First-principles data

| Compound | Symmetry | System | Theory | Remark | Result |
|---|---|---|---|---|---|
| KZnP | P-6m2 | (11-20) surface, 10.1 Å film | r2SCAN | - | VBM depth below vacuum 3.7 eV |
| scandium sesquisulfide (Sc2S3) | #15 | (010) surface, 16.3 Å thick | N12 | doubtful: it includes the strain energy of another functional's geometry | surface energy 0.4 J/m^2 |
| W2Mo2Si6GeC9 | R3m | middle pair | rev-vdW-DF2 | doubtful: it includes the strain energy of another functional's geometry | binding energy Eb of the defect pair (negative for attraction) -2.598 eV |
| AgNCO | #11 | - | DD-PBE0 | - | calculated widest band gap in the vicinity of the Fermi level 5.529 eV; calculated HOMO-LUMO energy gap ΔEHL 5.529 eV |
| BaAuSbSe3 | P21/m | (010) surface, 8.1 Å film | PBEsol | - | calculated direct gap Eg,dir 1.110 eV |
| NaLi2Sb(110) | #225 | 7.2 Å thick | HISS+SOC | - | VBM depth below vacuum 4.2 eV |
| AgCr4AlS8 | #216 | neutral Al on the Cr site (AlCr), supercell size: 28 atoms, reference: pure elements | r2SCAN+rVV10 | not the ground state | defect formation energy -0.4 eV |
| LaAg2Si2 | #139 | - | HSE06 | - | calculated band gap Eg 0.0 eV |